reactant-side complex along the gas-phase abstraction path from Ga(C2H5)3 + NH2 to Ga(C2H4)(C2H5)2 + NH3, S = 1/2 by PW6B95-D3(BJ)//ωB97X-D3(BJ) (remark: not checked against measurements) → enthalpy at 298 K relative to the separated reactants -124.5 kJ/mol
reactant complex of the gas-phase protolysis Ir(acac)(cod) + H2O2 → Ir(OOH)(cod) + Hacac, singlet; Hacac: acetylacetone (enol), acac: acetylacetonate, cod: 1,5-cyclooctadiene by PW6B95-D3(BJ)//ωB97X-D3(BJ) (remark: not checked against measurements) → enthalpy at 298 K relative to the separated reactants -25.5 kJ/mol
the reactant complex of the gas-phase protolysis HfI4 + CH3C(O)OH → Hf(CH3C(O)O)I3 + HI, singlet by PBE0-D3(BJ)//ωB97X-D3(BJ) (remark: not checked against measurements) → enthalpy at 298 K relative to the separated reactants -80.9 kJ/mol
initial complex of TiH3I with BH3 on the gas-phase ligand-exchange pathway to TiH4 + BH2I, total electron spin 0 by ωB97M-V//ωB97X-D3(BJ) (remark: not checked against measurements) → enthalpy at 298 K relative to the separated reactants -237.1 kJ/mol
initial complex of ZrHF3 with AlH3 on the gas-phase ligand-exchange pathway to ZrH2F2 + AlH2F, total electron spin 0 by PW6B95-D3(BJ)//ωB97X-D3(BJ) (remark: not checked against measurements) → enthalpy at 298 K relative to the separated reactants -148.0 kJ/mol
reactant complex of the gas-phase protolysis Rh(acac)(cod) + (CH3)2NNH2 → Rh(CH3N(CH3)NH)(cod) + Hacac, singlet; Hacac: acetylacetone (enol), acac: acetylacetonate, cod: 1,5-cyclooctadiene by PW6B95-D3(BJ)//ωB97X-D3(BJ) (remark: not checked against measurements) → enthalpy at 298 K relative to the separated reactants -17.6 kJ/mol
reactant complex of the gas-phase ligand exchange NbBr5 + Al(N(CH3)2)3 → Nb(N(CH3)2)Br4 + Al(N(CH3)2)2Br, total electron spin 0 by PW6B95-D3(BJ)//ωB97X-D3(BJ) (remark: not checked against measurements) → enthalpy at 298 K relative to the separated reactants -50.3 kJ/mol
the reactant complex of the gas-phase protolysis Ir(acac)(cod) + HCOOH → Ir(HCOO)(cod) + Hacac, singlet; Hacac: acetylacetone (enol), acac: acetylacetonate, cod: 1,5-cyclooctadiene by PBE0-D3(BJ)//ωB97X-D3(BJ) (remark: not checked against measurements) → enthalpy at 298 K relative to the separated reactants -37.2 kJ/mol